* TlLiSe₂ (I4̄2d), (110)-oriented surface, 6.3 Å thick: vdW-DF3-opt1 (remark: doubtful: it includes the strain energy of another functional's geometry) surface energy per unit area 0.5 J m-2